First-principles data

monoclinic BaMgB₂O₅ (C2, No. 5) by r2SCAN+D3(BJ) → lowest optical phonon at the zone centre (negative if imaginary) 117.3 cm⁻¹, mean electronic relative permittivity 2.734, long-wavelength refractive index (mean over directions) 1.654
orthorhombic Ag₂ZnPbS₂Te₂ (Fmm2, No. 42) by DFT (r2SCAN) → lowest optical phonon at the zone centre (negative if imaginary) 33.52 cm⁻¹
orthorhombic Li₃Cl₂At (Imm2, No. 44) by DFT (r2SCAN) → lowest optical phonon at the zone centre (negative if imaginary) 60.25 cm⁻¹, mean electronic relative permittivity 2.904, long-wavelength refractive index (mean over directions) 1.704
hexagonal Ti₂InO (P6₃/mmc, No. 194) by MACE-MPA-0 (machine-learned potential) → lowest optical phonon at the zone centre (negative if imaginary) 58.16 cm⁻¹
triclinic Cs₂Bi₂O₅ (P1, No. 1) by DFT (PBEsol) → lowest optical phonon at the zone centre (negative if imaginary) 34.38 cm⁻¹, mean electronic relative permittivity 4.418, long-wavelength refractive index (mean over directions) 2.102
CdBe3Se3Te (R3m) by DFT (r2SCAN) → lowest optical phonon at the zone centre (negative if imaginary) 77.00 cm⁻¹
monoclinic Pb₂Cd₂S₃Te (Pm, No. 6) by DFT (LDA) → lowest optical phonon at the zone centre (negative if imaginary) 20.94 cm⁻¹
tetragonal CsLiCdTe₂ (I4̄m2, No. 119) by PET-OMat-S (machine-learned potential) → lowest optical phonon at the zone centre (negative if imaginary) 40.55 cm⁻¹
monoclinic Au₄H₄SeS₃ (Cm, No. 8), -2.4% (100) biaxial strain, out-of-plane dimension fixed by rVV10 → lowest optical phonon at the zone centre (negative if imaginary) 39.23 cm⁻¹
trigonal In₄Al₂N₃Sb₃ (P3m1, No. 156) by DFT (r2SCAN) → lowest optical phonon at the zone centre (negative if imaginary) 21.49 cm⁻¹
Li3TaSe2Te2 (Cmm2), +1.5% uniaxial strain along [010], other dimensions held by DFT (PBEsol) → lowest optical phonon at the zone centre (negative if imaginary) 34.87 cm⁻¹, mean electronic relative permittivity 3.959, long-wavelength refractive index (mean over directions) 1.990
FrCs4HBr4 (I4/m), +3% uniaxial strain along [100] by DFT (r2SCAN) → lowest optical phonon at the zone centre (negative if imaginary) 12.96 cm⁻¹
YSc2InN (P4/mmm), +1.5% uniaxial strain along [110], other dimensions held by HSE12 → lowest optical phonon at the zone centre (negative if imaginary) 113.1 cm⁻¹
rhombohedral Al₅N₂AsSb₂ (R3m, No. 160) by DFT (r2SCAN) → lowest optical phonon at the zone centre (negative if imaginary) -28.49 cm⁻¹
rhombohedral MoSbF₆ (R3̄, No. 148) by PBEsol+U → lowest optical phonon at the zone centre (negative if imaginary) 100.4 cm⁻¹
tetragonal LiCd₂GaS₄ (I4̄2m, No. 121), lattice parameters set to LiZn₂GaS₄ values by DFT (PBEsol) → lowest optical phonon at the zone centre (negative if imaginary) 48.00 cm⁻¹, mean electronic relative permittivity 5.718, long-wavelength refractive index (mean over directions) 2.391, birefringence (extraordinary less ordinary index) 0.037
tetragonal MgLaRhGe₂ (I4̄m2, No. 119) by HSE03 → lowest optical phonon at the zone centre (negative if imaginary) 101.6 cm⁻¹
rhombohedral bismuth(III) telluride (R3̄m, No. 166), -1.5% strain applied along the [112̄0] axis by r2SCAN+D3(BJ) → lowest optical phonon at the zone centre (negative if imaginary) 38.54 cm⁻¹
rhombohedral NiSnF₆ (R3̄, No. 148), P = 5 GPa by MACE-MPA-0 (machine-learned potential) → lowest optical phonon at the zone centre (negative if imaginary) 164.2 cm⁻¹
NiSiO3 (R-3), -2.25% uniaxial strain along [0001], other dimensions held by DFT (PBEsol) → lowest optical phonon at the zone centre (negative if imaginary) 214.3 cm⁻¹
tetragonal ZrNbSn (I4/mmm, No. 139), under biaxial strain of +3% in the (110) plane by hybrid DFT (HSE06) → lowest optical phonon at the zone centre (negative if imaginary) 86.00 cm⁻¹
tetragonal KNaMgTe₂ (I4̄m2, No. 119) by PET-OMat-S (machine-learned potential) → lowest optical phonon at the zone centre (negative if imaginary) 32.47 cm⁻¹
CaLa2ZrO6 (R-3) by MACE-MPA-0 (machine-learned potential) → lowest optical phonon at the zone centre (negative if imaginary) 92.73 cm⁻¹
tetragonal BaGaInS₄ (P4/nbm, No. 125), lattice parameters set to SrGaInS₄ values by DFT (PBEsol) → lowest optical phonon at the zone centre (negative if imaginary) 40.35 cm⁻¹, mean electronic relative permittivity 6.011, long-wavelength refractive index (mean over directions) 2.452, birefringence (extraordinary less ordinary index) 0.301
tetragonal Pb₃SnSeTe₃ (P4/mmm, No. 123), +3% (001) biaxial strain, out-of-plane dimension fixed by DFT (r2SCAN) → lowest optical phonon at the zone centre (negative if imaginary) -71.37 cm⁻¹
trigonal In₂PAs (P3m1, No. 156) by MACE-MPA-0 (machine-learned potential) → lowest optical phonon at the zone centre (negative if imaginary) 39.62 cm⁻¹
rhombohedral CaAgIn₂ (R3m, No. 160) by DFT (PBEsol) → lowest optical phonon at the zone centre (negative if imaginary) 62.03 cm⁻¹
rhombohedral NaZnTeH (R3̄m, No. 166) by DFT (r2SCAN) → lowest optical phonon at the zone centre (negative if imaginary) 40.47 cm⁻¹, mean electronic relative permittivity 5.365, long-wavelength refractive index (mean over directions) 2.316, birefringence (extraordinary less ordinary index) -0.395
orthorhombic PbZnSe₂ (Pmn2₁, No. 31) by PET-OMAD-S (machine-learned potential) → lowest optical phonon at the zone centre (negative if imaginary) 31.00 cm⁻¹
V4W (R-3m), at 12 GPa by DFT (PBEsol) → lowest optical phonon at the zone centre (negative if imaginary) 198.6 cm⁻¹
monoclinic Be₃ZnSeTe₃ (Pm, No. 6), under biaxial strain of +2% in the (100) plane by hybrid DFT (HSE06) → lowest optical phonon at the zone centre (negative if imaginary) 59.12 cm⁻¹
monoclinic Al₄Se₃S (Cm, No. 8) by HSE06+D3(BJ) → lowest optical phonon at the zone centre (negative if imaginary) 68.75 cm⁻¹